Calculated properties

Sr5Mg (#189) | r2SCAN | formation enthalpy 0.05 eV per atom
ScTaC2 (#166) | PBEsol | formation enthalpy -0.77 eV per atom
Hg3PtSn8 (#221) | MS1 | formation enthalpy -0.07 eV per atom
ZnScSe2 (#166) | LDA | formation enthalpy -1.04 eV per atom
Pd2AuAgSn (#156) | r2SCAN | formation enthalpy -0.20 eV per atom
BeCdZn2Se4 (R3m) | r²SCAN+D3(BJ)-ATM+SOC | formation enthalpy -0.77 eV per atom
Pb4SnTe5 (#71) | HSE06 | formation enthalpy -0.43 eV per atom
LN-type ZnTiO3 | MACE-MPA-0 (machine-learned potential) | formation enthalpy -2.51 eV per atom; vs measured: ZnTiO3 (R-3): formation enthalpy = -309.1 kcal/mol (298 K)
Ba3WO6 (#148) | SCAN (remark: doubtful: it includes the strain energy of another functional's geometry) | formation enthalpy -2.92 eV per atom
Ba2Sr2Bi2O (#139) | HSE06 | formation enthalpy -1.51 eV per atom
ordered Mg0.75Zn0.25S (#65) | PET-OMat-S (machine-learned potential) | formation enthalpy -1.19 eV per atom
ordered KSe0.5S0.5 (#186) | optPBE-vdW | formation enthalpy -1.06 eV per atom
Lu2ScInO (#123) | HSE06 | formation enthalpy -1.40 eV per atom
Zn2CdSe3 (#24) | optPBE-vdW | formation enthalpy -0.54 eV per atom
Na2Li2Zn2Se3S (Cm) | HSE06 | formation enthalpy -1.14 eV per atom
YLuInF7 (#38) | BEEF-vdW (remark: doubtful: it includes the strain energy of another functional's geometry) | formation enthalpy -3.74 eV per atom
ordered Zr0.5Hf1.5AlC (#156) | LDA (remark: doubtful: it includes the strain energy of another functional's geometry) | formation enthalpy -0.74 eV per atom
Ta2Mo2CN (#164) | vdW-DF3-opt1 | formation enthalpy -0.47 eV per atom
SrPd2P2 (#139) | SOGGA | formation enthalpy -0.90 eV per atom
FrCdI3 (#221) | r2SCAN | formation enthalpy -1.26 eV per atom
Ba2AuP (#225) | PBEsol+D3 | formation enthalpy -0.88 eV per atom
LiCuAl2Se4 (#82) | r2SCAN | formation enthalpy -1.01 eV per atom
La3P2Se (#71) | HSE06 | formation enthalpy -2.01 eV per atom
Ga2Al2As3Bi (R3m) | PET-OMAD-S (machine-learned potential) | formation enthalpy -0.23 eV per atom